ordered Ga0.6Al0.4As(100) surface in Imm2, 8.1 Å film
functional: rSCAN
electron affinity χ: 4.04 eV

InTaO4, film with its surfaces parallel to the (001) planes, about 8 Å thick, with Te for the outermost O
functional: revTPSS
electron affinity χ: 4.54 eV

InGaAlP3(11-20) surface in P3m1, 4.0 Å film
functional: HSE06@PBE
electron affinity χ: 3.42 eV

ordered In0.75Al0.25N(11-20) surface in P3m1, 8.6 Å film
functional: PBE
electron affinity χ: 4.68 eV

AlAs, film with its surfaces parallel to the (110) planes, about 14 Å thick, with P for the outermost As
functional: PBEsol
electron affinity χ: 4.69 eV

HfZrP2Cl2 in Pm, sheet, 1 layer
functional: HSE06@PBE
remark: doubtful
electron affinity χ: 4.20 eV

GaAl2AsSb2(11-20) surface in P3m1, 4.3 Å film
functional: HSE06@PBE
electron affinity χ: 3.41 eV

PbZnSSe in P63mc, (10-10) surface, 10.2 Å film
functional: r²SCAN
electron affinity χ: 4.00 eV

ordered Ge0.5Sn0.5O2(010) surface in Cmmm, 9.8 Å film
functional: PBEsol
electron affinity χ: 6.26 eV

NaYF4(11-20) surface in R-3m, 5.7 Å film
functional: HSEsol
electron affinity χ: 1.28 eV

Cd4IBr5Cl2, two-dimensional structure
functional: r2SCAN+D3(BJ)
remark: doubtful
electron affinity χ: 3.56 eV

LiNbO3-type LiTaO3(11-20) surface, 7.8 Å film
functional: r2SCAN+rVV10
electron affinity χ: 3.75 eV

CdHg2Zn3Se6(010) surface in Cm, 19.0 Å film
functional: HSE06@PBE
electron affinity χ: 4.68 eV

GaPN2O(010) surface in Cm, 13.2 Å film
functional: PBEsol
electron affinity χ: 4.35 eV

CdI2-type SnSe2, two-dimensional structure, 2 layers
functional: RPBE
electron affinity χ: 5.13 eV
experiment: SnSe2 (P-3m1): electron affinity 5.18 eV (n-type)

2H-Ge(0001) surface, 13.2 Å film, hydrogen-capped
functional: PBEsol
electron affinity χ: 4.19 eV